Computed values

ThIrSi [P6₃/mmc], substrate: sapphire(0001)
functional: r²SCAN
misfit strain for the best simple match to sapphire(0001): 13.4 %
ε_misfit (best symmetry-preserving match on α-Al₂O₃(0001)): 1.8 %
in-plane strain ε at the optimal simple symmetry-retaining epitaxial match with sapphire(0001): 13.4 %
area of the smallest cell commensurate with sapphire(0001) at no more than 2% misfit: 59 Å²